Calculated properties

Within r²SCAN+rVV10, a single Os adatom on Zn(0001) (remark: the adatom is partly embedded, or the surface buckles under it) is found to have a distance to the closest Zn atom at the energetically most favorable site of 2.27 Å, a height above the topmost atom of the clean surface at the most stable adsorption site of 1.33 Å, a Bader partial charge at the energetically preferred site of -0.74 e and an adatom local spin magnetic moment, magnitude, by Hirshfeld analysis at the energetically most favorable site of 0.00 μB.